compound; system; theory; remark; result
aniline adsorbed on Si(111), with one CH3 on each top Si atom; associative (non-dissociative) adsorption at 0.87 nm⁻²; RPBE-D3//r²SCAN+rVV10; not checked against measurements; E_ads (negative for stable adsorption) -0.40 eV
InCl3 adsorbed on the α-cristobalite SiO2 (101) surface (4.9 single silanols nm⁻²); associative (non-dissociative) adsorption at 0.61 nm⁻²; RPBE-D3//r²SCAN+rVV10; "the same calculation in r2SCAN+rVV10 missed its lab check; counts from the monomer, though the vapour can be largely dimers"; E_ads (negative for stable adsorption) -1.00 eV
N2O/a-HfO2 with 6.7 surface OH groups per nm²; associative (non-dissociative) adsorption at 0.84 nm⁻²; HSE06-D3//r²SCAN+rVV10; "not checked against measurements; one small patch, and a learned potential made the glass"; E_ads (negative for stable adsorption) -0.44 eV
GaMe adsorbed on hydroxylated α-Al2O3(0001), with 15.3 bridging OH per nm²; associative (non-dissociative) adsorption at 0.73 nm⁻²; RPBE-D3//r²SCAN+rVV10; not checked against measurements; E_ads (negative for stable adsorption) -0.76 eV
NH3 adsorbed on the Mo (111) facet; -; optB88-vdW//rev-vdW-DF2; the same calculation in rev-vdW-DF2 missed its lab check; adsorption energy (negative values indicate binding) -1.09 eV
RuCl4 adsorbed on the Ru (0001) facet; -; r²SCAN+rVV10//rev-vdW-DF2; "the same calculation in rev-vdW-DF2 missed its lab check; may be bound too weakly, as this method favours another spin"; "adsorption energy (negative values indicate binding) -6.74 eV; formation energy (reference species: Ru(s), HCl(g), H2(g)) -4.88 eV"